CoYP2 in I-4m2 by PBEsol -> volume 16.0 Å³ per atom
Ti6In2P in P-62m by LDA -> density of states within about 0.2 eV of the Fermi level 0.862 states/eV per atom
Al3NiTi2 in R-3m by HSE06 -> shear modulus (Hill average) 102.8 GPa, Young's modulus (Hill average) 247.3 GPa, elastic constant C11 270.8 GPa, elastic constant C12 52.62 GPa, elastic constant C13 78.25 GPa, elastic constant C33 293.8 GPa
FeLiF6 in P312 by DD-PBE0 -> largest spin moment on one atom 2.804 μB
PdCa3Ba in Pm-3m by mBEEF -> volume 40.3 Å³ per atom
Pt2SeS in Fmmm by HSE06 -> calculated band gap 1.33 eV
CuAgPt in P3m1 by r2SCAN+D3(BJ) -> volume 14.4 Å³ per atom
Ga4V2Ag in I4/mmm by r2SCAN -> density of states within about 0.2 eV of the Fermi level 0.489 states/eV per atom